First-principles data

At the derived from HSE06, and from the Bethe-Salpeter equation (on r²SCAN's bands, from G0W0's gap), with any spin-orbit correction level, Cs2CaGeCl6 (Fm-3m) (gap: G0W0) shows a lowest bright exciton energy (incl. any SOC shift) of 5.24 eV.

According to r2SCAN meta-GGA, NaVMo2Se6 (P63/mcm) (temperature: 300) has a lattice thermal conductivity along the c axis at 300 K (BTE, r2SCAN) of 0.47 W m⁻¹ K⁻¹.

At the r²SCAN+rVV10 level, CuPt-ordered InGaSb₂ (R3m) shows a total magnetic moment per atom of 0.00 μB/atom.

At the r2SCAN meta-GGA level, monoclinic C2 Mo3 (C2/m) shows a ρ_calc of 8.95 g/cm3, a formation energy with respect to competing phases of 106 meV per atom, a cohesive energy of 6.46 eV/atom and a density of states at the Fermi level of 0.55 per eV per atom.

At the r2SCAN meta-GGA level, the (01-18) surface of rhombohedral C1 N3 Ti4 (R-3m) shows a specific surface energy of 1.57 J m⁻².

At the r²SCAN+rVV10 level, rhombohedral Ge4 Mg1 Sn3 Te8 (R3m) shows a B0 of 37 GPa.

According to r2SCAN meta-GGA, hexagonal Mo1 Pd3 Pt3 (P6₃/m) has a formation energy per atom of -0.20 eV/atom.

At the r2SCAN meta-GGA level, trigonal N4 Sc3 Ta1 (P3m1) shows a total magnetic moment per atom of 0.00 μB/atom.

According to Boltzmann equation in PET-MAD, on a structure that the potential relaxed and DFT didn't, RhIrS3 (R-3) (temperature: 300) has an average lattice thermal conductivity at 300 K from the Boltzmann transport equation with a machine-learned potential of 15.67 W m⁻¹ K⁻¹, a phonon thermal conductivity in the direction of highest conductivity at 300 K from Boltzmann transport calculations with an ML potential of 15.94 W m⁻¹ K⁻¹, a lattice thermal conductivity along the least conductive direction at 300 K (BTE, machine-learned potential) of 15.54 W m⁻¹ K⁻¹, a lattice thermal conductivity anisotropy ratio κ_max/κ_min at 300 K (BTE, machine-learned potential) of 1.03, an average lattice thermal conductivity without isotope scattering at 300 K from the Boltzmann transport equation with a machine-learned interatomic potential of 15.75 W m⁻¹ K⁻¹ and a mean ratio of phonon linewidth to phonon frequency at 300 K from the Boltzmann equation with MLIP force constants of 0.45 %.

At the r2SCAN meta-GGA level, trigonal As4 Ca1 Cu1 Lu1 Zn3 (P3m1) shows a ρ_calc of 6.48 g/cm3, a formation energy with respect to competing phases of 25 meV per atom and a cohesive energy of 3.38 eV/atom.

At the r2SCAN meta-GGA level, CaSiN2 (Pna21) shows a low-frequency dielectric constant of 11.3.

At the r2SCAN meta-GGA level, the (001) surface of Fe8Co3Au (P4/nmm) shows a specific surface energy of 0.92 J m⁻².